monoclinic radium bismuth fluoride (Ra2BiF7) [Cm] was studied in r2SCAN, of the electrons alone, at long wavelengths, where its index of refraction (n) equals 1.607 and its birefringence equals 0.035.
In the lab, Pt2Si (I4/mmm) shows a formation enthalpy of -213 kJ/mol, or -0.737 eV/atom (298 K). Within DFT-PBEsol, tetragonal platinum silicide (Pt2Si) [I4/mmm] is found to have a formation energy of -0.7 eV per atom.